DFT results

KCaBi (P4/nmm)
functional: PBEsol
minimum optical phonon frequency ω_min at the Γ point (imaginary modes negative): 53.49 1/cm

Hf8W (I4/mmm)
functional: PET-OMAD-S (machine-learned potential)
minimum optical phonon frequency ω_min at the Γ point (imaginary modes negative): -53.20 1/cm

RbVN2 (Fd-3m)
functional: HSE03
minimum optical phonon frequency ω_min at the Γ point (imaginary modes negative): -68.32 1/cm

monoclinic Ru2WTiSi4 (P2/m, No. 10)
functional: PET-OMat-S (machine-learned potential)
minimum optical phonon frequency ω_min at the Γ point (imaginary modes negative): 56.89 1/cm

orthorhombic AuIrZr2 (Pmc2_1, No. 26)
functional: PET-OMat-S (machine-learned potential)
minimum optical phonon frequency ω_min at the Γ point (imaginary modes negative): 64.93 1/cm

orthorhombic SrGe4Se4S (Immm, No. 71)
functional: PET-OMat-S (machine-learned potential)
minimum optical phonon frequency ω_min at the Γ point (imaginary modes negative): -121.4 1/cm

rhombohedral In5NAs3Sb (R3m, No. 160)
functional: PET-OMat-S (machine-learned potential)
minimum optical phonon frequency ω_min at the Γ point (imaginary modes negative): 26.42 1/cm

CrMnPt4Al2 (P4/mmm)
functional: SevenNet-l3i5 (machine-learned potential)
remark: not the ground state
minimum optical phonon frequency ω_min at the Γ point (imaginary modes negative): 51.03 1/cm

orthorhombic ordered Ta0.5Nb0.5As (Imm2, No. 44), (001)-plane biaxial strain: +1.2%
functional: r2SCAN
minimum optical phonon frequency ω_min at the Γ point (imaginary modes negative): 129.8 1/cm

trigonal In2Al6As7Bi (P3m1, No. 156)
functional: PET-OMat-S (machine-learned potential)
minimum optical phonon frequency ω_min at the Γ point (imaginary modes negative): 19.72 1/cm

tetragonal Ir3FeZr4 (I4/mmm, No. 139)
functional: SevenNet-0 (machine-learned potential)
minimum optical phonon frequency ω_min at the Γ point (imaginary modes negative): 24.83 1/cm

Mn2Fe5Pt (Imm2)
functional: MACE-MPA-0 (machine-learned potential)
remark: not the ground state
minimum optical phonon frequency ω_min at the Γ point (imaginary modes negative): 60.20 1/cm

monoclinic CuNCO (P2_1/m, No. 11)
functional: rev-vdW-DF2
minimum optical phonon frequency ω_min at the Γ point (imaginary modes negative): 63.63 1/cm

tetragonal SnFe2BaO6 (P4/mmm, No. 123)
functional: MACE-MPA-0 (machine-learned potential)
minimum optical phonon frequency ω_min at the Γ point (imaginary modes negative): -179.1 1/cm

rhombohedral HgPb3Te4 (R-3m, No. 166)
functional: PET-MAD-S 1.6 (machine-learned potential)
minimum optical phonon frequency ω_min at the Γ point (imaginary modes negative): 28.59 1/cm

monoclinic C7H10O5 (P2_1, No. 4), at 3 GPa
functional: HSE06+D3(BJ)
minimum optical phonon frequency ω_min at the Γ point (imaginary modes negative): 62.85 1/cm

Ca2YSe3 (P-3m1)
functional: PBEsol
minimum optical phonon frequency ω_min at the Γ point (imaginary modes negative): 94.40 1/cm

hexagonal ZnMgSi (P6_3/mmc, No. 194)
functional: HSE06
minimum optical phonon frequency ω_min at the Γ point (imaginary modes negative): -93.72 1/cm

monoclinic GaMo2C (C2/m, No. 12)
functional: MACE-MPA-0 (machine-learned potential)
minimum optical phonon frequency ω_min at the Γ point (imaginary modes negative): 45.21 1/cm

C38H22 (P21/c)
functional: rVV10
remark: doubtful: the cell isn't fully relaxed
minimum optical phonon frequency ω_min at the Γ point (imaginary modes negative): 31.75 1/cm

V6C3P (R3)
functional: GFN1-xTB (tight binding)
minimum optical phonon frequency ω_min at the Γ point (imaginary modes negative): 118.6 1/cm

cubic SnTiPb2O6 (Fm-3m, No. 225)
functional: PBEsol
minimum optical phonon frequency ω_min at the Γ point (imaginary modes negative): -139.0 1/cm
average ε∞: 7.190
directionally averaged long-wavelength refractive index: 2.681
linear birefringence (e-ray index minus o-ray index): 0.000

trigonal ordered CoSe0.5S0.5 (P-3m1, No. 164)
functional: MACE-MPA-0 (machine-learned potential)
minimum optical phonon frequency ω_min at the Γ point (imaginary modes negative): -64.19 1/cm

orthorhombic ZnLu2Si2 (Immm, No. 71)
functional: PBEsol
minimum optical phonon frequency ω_min at the Γ point (imaginary modes negative): 92.14 1/cm

tetragonal Ni4Co5Ti (P4/mmm, No. 123)
functional: PET-OMat-S (machine-learned potential)
minimum optical phonon frequency ω_min at the Γ point (imaginary modes negative): 84.17 1/cm

Au5PbGe (P4/mmm)
functional: PBEsol
minimum optical phonon frequency ω_min at the Γ point (imaginary modes negative): 26.08 1/cm

cubic GaRhLi2 (F-43m, No. 216), (001)-plane biaxial strain: -1.2%
functional: N12
minimum optical phonon frequency ω_min at the Γ point (imaginary modes negative): 198.7 1/cm

SrZrTeO6 (P312)
functional: PBEsol
minimum optical phonon frequency ω_min at the Γ point (imaginary modes negative): 85.22 1/cm

trigonal Nb2WTaS8 (P3m1, No. 156)
functional: rVV10
minimum optical phonon frequency ω_min at the Γ point (imaginary modes negative): 13.99 1/cm

tetragonal barium titanate, [110] axis strained by +2.4%, remaining dimensions unchanged
functional: PBEsol
minimum optical phonon frequency ω_min at the Γ point (imaginary modes negative): -191.7 1/cm
average ε∞: 6.282
directionally averaged long-wavelength refractive index: 2.506
measured: unstrained BaTiO3 (P4mm): electronic permittivity = 5.76 (approximate, square of visible refractive index 2.4), refractive index = 2.4 (average)

AuInSe2 (I-42d)
functional: LDA
minimum optical phonon frequency ω_min at the Γ point (imaginary modes negative): -27.78 1/cm

tetragonal AlKSe2 (I4/mcm, No. 140)
functional: r2SCAN
minimum optical phonon frequency ω_min at the Γ point (imaginary modes negative): 79.97 1/cm